Calculated properties

formula  space group  system  method  remark  result
CaH2P2O7  C2/c  holes  r²SCAN + SOC  The holes are so heavy that they may hop rather than move in bands, which the calculation assumes  peak thermoelectric power factor per relaxation time at 300 K 14 ×10¹⁰ W/(m K² s); peak thermoelectric power factor per relaxation time at 600 K 17 ×10¹⁰ W/(m K² s); peak thermoelectric power factor per relaxation time at 900 K 16 ×10¹⁰ W/(m K² s)
ordered Hg0.25Cd0.75Te  I-42m, tetragonal  electrons  r²SCAN + SOC  The undoped crystal's own electrons and holes change the coefficient by 10 μV/K or more up to 10¹⁸ per cm³ at 900 K, and the second set's often at heavier doping and lower temperature too. Those values hang on the gap, and on giving electrons and holes the same relaxation time. r2SCAN usually makes a gap too narrow. HSE06 gives these bands a gap of 0.87 eV  peak thermoelectric power factor per relaxation time at 300 K 0.89 ×10¹⁰ W/(m K² s); peak thermoelectric power factor per relaxation time at 600 K 2.5 ×10¹⁰ W/(m K² s); peak thermoelectric power factor per relaxation time at 900 K 4.7 ×10¹⁰ W/(m K² s)
Ba2MgAsP  Cmc21  electrons  HSE06 + SOC  -  maximum power factor divided by relaxation time at 300 K with a Seebeck coefficient magnitude of at least 100 μV/K 3.6 ×10¹⁰ W/(m K² s); maximum power factor divided by relaxation time at 600 K with a Seebeck coefficient magnitude of at least 100 μV/K 11 ×10¹⁰ W/(m K² s); maximum power factor divided by relaxation time at 900 K with a Seebeck coefficient magnitude of at least 100 μV/K 26 ×10¹⁰ W/(m K² s)
Sr3As2 (strontium arsenide)  Pnma, orthorhombic  electrons  r²SCAN + SOC  -  peak thermoelectric power factor per relaxation time at 300 K 9.1 ×10¹⁰ W/(m K² s); peak thermoelectric power factor per relaxation time at 600 K 20 ×10¹⁰ W/(m K² s); peak thermoelectric power factor per relaxation time at 900 K 26 ×10¹⁰ W/(m K² s)
RbK2PdF5  P4/mbm, tetragonal  electrons  r²SCAN + SOC  The electrons are so heavy that they may hop rather than move in bands, which the calculation assumes  peak thermoelectric power factor per relaxation time at 300 K 3.3 ×10¹⁰ W/(m K² s); peak thermoelectric power factor per relaxation time at 600 K 1.9 ×10¹⁰ W/(m K² s); peak thermoelectric power factor per relaxation time at 900 K 1.3 ×10¹⁰ W/(m K² s)
Cu3TaSe3S  R3m, rhombohedral  holes  HSE06 + SOC  -  peak thermoelectric power factor per relaxation time at 300 K 12 ×10¹⁰ W/(m K² s); peak thermoelectric power factor per relaxation time at 600 K 35 ×10¹⁰ W/(m K² s); peak thermoelectric power factor per relaxation time at 900 K 52 ×10¹⁰ W/(m K² s)
ZnIn4P4S  R3m, rhombohedral  holes  r²SCAN + SOC  The undoped crystal's own electrons and holes change the coefficient by 10 μV/K or more up to 10¹⁸ per cm³ at 900 K, and the second set's often at heavier doping and lower temperature too. Those values hang on the gap, and on giving electrons and holes the same relaxation time. r2SCAN usually makes a gap too narrow. HSE06 gives these bands a gap of 1.36 eV  peak thermoelectric power factor per relaxation time at 300 K 5.7 ×10¹⁰ W/(m K² s); peak thermoelectric power factor per relaxation time at 600 K 13 ×10¹⁰ W/(m K² s); peak thermoelectric power factor per relaxation time at 900 K 20 ×10¹⁰ W/(m K² s)
Sr5Ga6O14  P21/c, monoclinic  holes  HSE06 + SOC  The holes are so heavy that they may hop rather than move in bands, which the calculation assumes  peak thermoelectric power factor per relaxation time at 300 K 4.1 ×10¹⁰ W/(m K² s); peak thermoelectric power factor per relaxation time at 600 K 3.7 ×10¹⁰ W/(m K² s); peak thermoelectric power factor per relaxation time at 900 K 3.9 ×10¹⁰ W/(m K² s)
CdO  P3m1  holes  r²SCAN + SOC  The undoped crystal's own electrons and holes change the coefficient by 10 μV/K or more up to 10¹⁹ per cm³ at 300 K, up to 10²⁰ at 600 K and up to 10²⁰ at 900 K, and the second set's often at heavier doping and lower temperature too. Those values, of which some even have their sign reversed, hang on the gap, and on giving electrons and holes the same relaxation time. r2SCAN usually makes a gap too narrow. HSE06 gives these bands a gap of 1.04 eV  peak thermoelectric power factor per relaxation time at 300 K 8.6 ×10¹⁰ W/(m K² s); peak thermoelectric power factor per relaxation time at 600 K 26 ×10¹⁰ W/(m K² s); peak thermoelectric power factor per relaxation time at 900 K 41 ×10¹⁰ W/(m K² s)
BaGeO3 (barium germanate)  P212121, orthorhombic  electrons  r²SCAN + SOC  -  peak thermoelectric power factor per relaxation time at 300 K 2.7 ×10¹⁰ W/(m K² s); peak thermoelectric power factor per relaxation time at 600 K 7.6 ×10¹⁰ W/(m K² s); peak thermoelectric power factor per relaxation time at 900 K 14 ×10¹⁰ W/(m K² s)
K2PbP4O12  I-4, tetragonal  electrons  HSE06 + SOC  -  peak thermoelectric power factor per relaxation time at 300 K 4.5 ×10¹⁰ W/(m K² s); peak thermoelectric power factor per relaxation time at 600 K 7.2 ×10¹⁰ W/(m K² s); peak thermoelectric power factor per relaxation time at 900 K 7.4 ×10¹⁰ W/(m K² s)
stannite-type copper zinc germanium sulfide  -  electrons  HSE06 + SOC  -  peak thermoelectric power factor per relaxation time at 300 K 4.8 ×10¹⁰ W/(m K² s); peak thermoelectric power factor per relaxation time at 600 K 15 ×10¹⁰ W/(m K² s); peak thermoelectric power factor per relaxation time at 900 K 28 ×10¹⁰ W/(m K² s)
Al6(BO3)5F3  P63/m, hexagonal  electrons  r²SCAN + SOC  -  peak thermoelectric power factor per relaxation time at 300 K 3.1 ×10¹⁰ W/(m K² s); peak thermoelectric power factor per relaxation time at 600 K 7.9 ×10¹⁰ W/(m K² s); peak thermoelectric power factor per relaxation time at 900 K 12 ×10¹⁰ W/(m K² s)
CuGa2AsSe2  I-4m2, tetragonal  holes  HSE06 + SOC  -  maximum power factor divided by relaxation time at 300 K with a Seebeck coefficient magnitude of at least 100 μV/K 8.0 ×10¹⁰ W/(m K² s)
Ba2Ag2SbP  P-6m2, hexagonal  holes  HSE06 + SOC  -  peak thermoelectric power factor per relaxation time at 300 K 2.5 ×10¹⁰ W/(m K² s); peak thermoelectric power factor per relaxation time at 600 K 9.2 ×10¹⁰ W/(m K² s); peak thermoelectric power factor per relaxation time at 900 K 18 ×10¹⁰ W/(m K² s)
La4N2Se3  C2/c, monoclinic  holes  r²SCAN + SOC  -  peak thermoelectric power factor per relaxation time at 300 K 16 ×10¹⁰ W/(m K² s); peak thermoelectric power factor per relaxation time at 600 K 21 ×10¹⁰ W/(m K² s); peak thermoelectric power factor per relaxation time at 900 K 23 ×10¹⁰ W/(m K² s)